Calculated properties

C17H10ClN3O2 (space group P-1)
functional: r²SCAN+rVV10 shifted to the HSE06 gap
onset of direct absorption at 1 per μm: 3.06 eV
calculated onset above band gap: 0.06 eV
onset of direct absorption at 10 per μm: 3.09 eV
direct absorption at 589 nm: 0.00 per μm
efficiency of an ideal solar cell 0.5 μm thick by direct absorption: 3.7 %

ZnVO3 (space group #2)
functional: r²SCAN+U shifted to the HSE06 gap
onset of direct absorption at 1 per μm: 3.15 eV
calculated onset above band gap: 0.13 eV
onset of direct absorption at 10 per μm: 3.55 eV
direct absorption at 589 nm: 0.00 per μm
efficiency of an ideal solar cell 0.5 μm thick by direct absorption: 2.6 %

C12H12Na2O14Rb2 (space group #2)
functional: r²SCAN+rVV10 shifted to the HSE06 gap
onset of direct absorption at 1 per μm: 6.55 eV
calculated onset above band gap: 0.08 eV
onset of direct absorption at 10 per μm: 7.27 eV
direct absorption at 589 nm: 0.00 per μm
efficiency of an ideal solar cell 0.5 μm thick by direct absorption: 0.0 %

K2RuO3 (space group #176)
functional: r²SCAN shifted to the HSE06 gap
onset of direct absorption at 1 per μm: 3.40 eV
calculated onset above band gap: 0.01 eV
onset of direct absorption at 10 per μm: 4.98 eV
direct absorption at 589 nm: 0.00 per μm
efficiency of an ideal solar cell 0.5 μm thick by direct absorption: 0.6 %

CaO3 (space group #41)
functional: r²SCAN shifted to the HSE06 gap
onset of direct absorption at 1 per μm: 5.07 eV
calculated onset above band gap: 0.39 eV
onset of direct absorption at 10 per μm: 5.86 eV
direct absorption at 589 nm: 0.00 per μm
efficiency of an ideal solar cell 0.5 μm thick by direct absorption: 0.0 %

UO2(H2AsO4)2·H2O (space group #15)
functional: r²SCAN+rVV10 shifted to the HSE06 gap
onset of direct absorption at 1 per μm: 4.89 eV
calculated onset above band gap: 0.07 eV
onset of direct absorption at 10 per μm: 5.32 eV
direct absorption at 589 nm: 0.00 per μm
efficiency of an ideal solar cell 0.5 μm thick by direct absorption: 0.0 %

CaNpZr2O8 (space group #65)
functional: r²SCAN shifted to the HSE06 gap
onset of direct absorption at 1 per μm: 4.08 eV
calculated onset above band gap: 0.49 eV
onset of direct absorption at 10 per μm: 4.51 eV
direct absorption at 589 nm: 0.00 per μm
efficiency of an ideal solar cell 0.5 μm thick by direct absorption: 0.2 %

RbNbB2O6 (space group #31)
functional: r²SCAN shifted to the HSE06 gap
onset of direct absorption at 1 per μm: 5.47 eV
calculated onset above band gap: 0.64 eV
onset of direct absorption at 10 per μm: 5.81 eV
direct absorption at 589 nm: 0.00 per μm
efficiency of an ideal solar cell 0.5 μm thick by direct absorption: 0.0 %

C14H16CoN6O4S2 (space group P-1)
functional: r²SCAN+rVV10 shifted to the HSE06 gap
onset of direct absorption at 1 per μm: 4.22 eV
calculated onset above band gap: 0.54 eV
onset of direct absorption at 10 per μm: 6.16 eV
direct absorption at 589 nm: 0.00 per μm
efficiency of an ideal solar cell 0.5 μm thick by direct absorption: 0.1 %

LiNiOF2 (space group P21/c)
functional: r²SCAN+U shifted to the HSE06 gap
onset of direct absorption at 1 per μm: 4.86 eV
calculated onset above band gap: 0.09 eV
onset of direct absorption at 10 per μm: 5.20 eV
direct absorption at 589 nm: 0.00 per μm
efficiency of an ideal solar cell 0.5 μm thick by direct absorption: 0.0 %

C13H23N3O3 (space group #1)
functional: r²SCAN+rVV10 shifted to the HSE06 gap
onset of direct absorption at 1 per μm: 6.20 eV
calculated onset above band gap: 0.09 eV
onset of direct absorption at 10 per μm: 6.23 eV
direct absorption at 589 nm: 0.00 per μm
efficiency of an ideal solar cell 0.5 μm thick by direct absorption: 0.0 %

Sr3GeO5 (space group #140)
functional: r²SCAN shifted to the HSE06 gap
onset of direct absorption at 1 per μm: 4.68 eV
calculated onset above band gap: 0.27 eV
onset of direct absorption at 10 per μm: 6.51 eV
direct absorption at 589 nm: 0.00 per μm
efficiency of an ideal solar cell 0.5 μm thick by direct absorption: 0.0 %

Cs2Pb3F8 (space group #12)
functional: r²SCAN shifted to the HSE06 gap
onset of direct absorption at 1 per μm: 5.31 eV
calculated onset above band gap: 0.84 eV
onset of direct absorption at 10 per μm: 5.89 eV
direct absorption at 589 nm: 0.00 per μm
efficiency of an ideal solar cell 0.5 μm thick by direct absorption: 0.0 %

RbTlAu2I4 (space group I222)
functional: r²SCAN shifted to the HSE06 gap+SOC
onset of direct absorption at 1 per μm: 2.94 eV
calculated onset above band gap: 0.16 eV
onset of direct absorption at 10 per μm: 3.32 eV
direct absorption at 589 nm: 0.00 per μm
efficiency of an ideal solar cell 0.5 μm thick by direct absorption: 5.2 %

weberite-type Ag2MgCrF7 (space group #74)
functional: r²SCAN+U shifted to the HSE06 gap
onset of direct absorption at 1 per μm: 4.85 eV
calculated onset above band gap: 0.90 eV
onset of direct absorption at 10 per μm: 5.90 eV
direct absorption at 589 nm: 0.00 per μm
efficiency of an ideal solar cell 0.5 μm thick by direct absorption: 0.0 %

Li3ClF2 (space group #71)
functional: r²SCAN shifted to the HSE06 gap
onset of direct absorption at 1 per μm: 8.42 eV
calculated onset above band gap: 0.27 eV
onset of direct absorption at 10 per μm: 9.11 eV
direct absorption at 589 nm: 0.00 per μm
efficiency of an ideal solar cell 0.5 μm thick by direct absorption: 0.0 %

V3OF11 (space group #4)
functional: r²SCAN+U+rVV10 shifted to the HSE06 gap
onset of direct absorption at 1 per μm: 3.59 eV
calculated onset above band gap: 0.05 eV
onset of direct absorption at 10 per μm: 4.11 eV
direct absorption at 589 nm: 0.00 per μm
efficiency of an ideal solar cell 0.5 μm thick by direct absorption: 0.9 %

ZnNi4O5 (space group Immm)
functional: r²SCAN+U shifted to the HSE06 gap
onset of direct absorption at 1 per μm: 4.72 eV
calculated onset above band gap: 0.86 eV
onset of direct absorption at 10 per μm: 4.96 eV
direct absorption at 589 nm: 0.00 per μm
efficiency of an ideal solar cell 0.5 μm thick by direct absorption: 0.0 %

BaSr(CO3)2 (space group #15)
functional: r²SCAN shifted to the HSE06 gap
onset of direct absorption at 1 per μm: 7.29 eV
calculated onset above band gap: 0.64 eV
onset of direct absorption at 10 per μm: 8.12 eV
direct absorption at 589 nm: 0.00 per μm
efficiency of an ideal solar cell 0.5 μm thick by direct absorption: 0.0 %

Rb2MnCl2F2 (space group I4/mmm)
functional: r²SCAN+U shifted to the HSE06 gap
onset of direct absorption at 1 per μm: 6.15 eV
calculated onset above band gap: 0.52 eV
onset of direct absorption at 10 per μm: 7.15 eV
direct absorption at 589 nm: 0.00 per μm
efficiency of an ideal solar cell 0.5 μm thick by direct absorption: 0.0 %

MgBr2·4H2O (space group P21/c)
functional: r²SCAN+rVV10 shifted to the HSE06 gap
onset of direct absorption at 1 per μm: 5.95 eV
calculated onset above band gap: 0.06 eV
onset of direct absorption at 10 per μm: 6.77 eV
direct absorption at 589 nm: 0.00 per μm
efficiency of an ideal solar cell 0.5 μm thick by direct absorption: 0.0 %

NaCuCl2 (space group Pnma)
functional: r²SCAN shifted to the HSE06 gap
onset of direct absorption at 1 per μm: 4.93 eV
calculated onset above band gap: 0.66 eV
onset of direct absorption at 10 per μm: 5.64 eV
direct absorption at 589 nm: 0.00 per μm
efficiency of an ideal solar cell 0.5 μm thick by direct absorption: 0.0 %

Cs3CrF6 (space group #12)
functional: r²SCAN+U shifted to the HSE06 gap
onset of direct absorption at 1 per μm: 7.96 eV
calculated onset above band gap: 1.98 eV
onset of direct absorption at 10 per μm: 8.57 eV
direct absorption at 589 nm: 0.00 per μm
efficiency of an ideal solar cell 0.5 μm thick by direct absorption: 0.0 %

C13H14BN3O (space group P1)
functional: r²SCAN+rVV10 shifted to the HSE06 gap
onset of direct absorption at 1 per μm: 5.77 eV
calculated onset above band gap: 0.06 eV
onset of direct absorption at 10 per μm: 5.80 eV
direct absorption at 589 nm: 0.00 per μm
efficiency of an ideal solar cell 0.5 μm thick by direct absorption: 0.0 %